compound, space group, system, functional, remark, energy of substitution [eV]
HfGa2-type TiAl2, -, "Pd substituting for Ti, on 1 of 8 sublattice sites", DFT-PBEsol, -, 0.1
Sc3P2, Pnma, "As substituting for P (7-fold site), 1 in 16", DFT (r2SCAN), -, 0.3
SbAsTe3, C2/m, "Si substituting for Sb, 1 in 6", DFT (LDA), doubtful: it includes the strain energy of another functional's geometry, 0.6
TaIrSi, Pnma, "W substituting for Ta, 1 in 8", hybrid DFT (HSE06), -, 1.6
LaPtSn2, #11, "Bi substituting for Sn (site 1 of 3), on 1 of 16 sublattice sites", PET-OMat-S (machine-learned potential), -, 0.5
Si6C5Ge, #6, "B substituting for C (site 3 of 5), on 1 of 10 sublattice sites", hybrid DFT (HSE06), -, 0.2
La8As3Se5, #166, "Br substituting for Se (site 1 of 3), on 1 of 10 sublattice sites", DFT (LDA), doubtful: it includes the strain energy of another functional's geometry, 0.7
Cu2Al3, #164, "Fe substituting for Al (11-fold site), on 1 of 18 sublattice sites", PET-OMat-S (machine-learned potential), -, 0.4
ScTi2Ru3, P4/mmm, "Pt substituting for Ru (next to 6 Ru and 8 Ti), 1 in 12", DFT (r2SCAN), -, -0.8
AgCu2O4, C2/c, "Cd substituting for Cu, 1 in 8", DFT-PBEsol, -, 0.3
α′-Ag3In, -, "Sr substituting for Ag, on 1 of 24 sublattice sites", r2SCAN-L, doubtful: it includes the strain energy of another functional's geometry, 0.0
D019 MoCo3, #194, "Pb substituting for Co, on 1 of 18 sublattice sites", DFT (r2SCAN), doubtful, 2.8
Y5Ge3, #193, "Au substituting for Ge, on 1 of 12 sublattice sites", hybrid DFT (HSE06), doubtful: it includes the strain energy of another functional's geometry, 1.1
Ba2AgB2O6, C2/m, "Ge substituting for B, 1 in 6", MACE-MPA-0 (machine-learned potential), -, 1.8
CoGaGe, #129, "Cu substituting for Co, on 1 of 8 sublattice sites", DFT (r2SCAN), doubtful, 0.7
Rb2Po3, #9, "Ba substituting for Rb (site 2 of 2), on 1 of 12 sublattice sites", PET-MAD-S 1.6 (machine-learned potential), -, -1.8
ZrPS, #12, "Br substituting for S, on 1 of 10 sublattice sites", DFT (r2SCAN), -, 0.3
NiAl7, #225, "Zn substituting for Al (next to 12 Al), on 1 of 28 sublattice sites", DFT (r2SCAN), -, 0.3
ordered Ga0.5Al1.5BAs3, #156, "Se substituting for As (site 3 of 6), on 1 of 24 sublattice sites", rev-vdW-DF2, doubtful: it includes the strain energy of another functional's geometry, 0.0
Ba3Cr2S6, #167, "La substituting for Ba, on 1 of 12 sublattice sites", AM05, not the ground state; doubtful: it includes the strain energy of another functional's geometry, -0.1
TiV3C2P2, #156, "S substituting for P (next to 3 Ti and 3 V), on 1 of 8 sublattice sites", MACE-MPA-0 (machine-learned potential), -, -0.6
LiAgCl2, #122, "S substituting for Cl, on 1 of 16 sublattice sites", PET-OMat-S (machine-learned potential), -, 2.3
ZrTiPd, #129, "W substituting for Zr, on 1 of 8 sublattice sites", DFT-PBEsol, -, 1.1
MgPb5SSe5, #10, "P substituting for Se (next to 6 Pb), on 1 of 10 sublattice sites", hybrid DFT (HSE06), -, 2.0